interface between Ni3Ge and diamond(110) / r2SCAN with HSE06 band edges (remark: this method failed its lab check) / Ec − EF at the interface 4.28 eV / EF − Ev at the interface 1.02 eV